[HISS] regular Si atom (as a self-trapping site) near the interface of SiO2 on Si3N4, 5.4 Å deep in the a-Si3N4 layer measured from interface 1, bonded to 4 N (remark: one site in one model; shallow levels aren't counted; the carrier is trapped on other atoms nearby): equilibrium trap charge state with EF at Ev of a-Si3N4 = 0.00 e, stable charge state at the CBM of amorphous Si3N4 = -2 e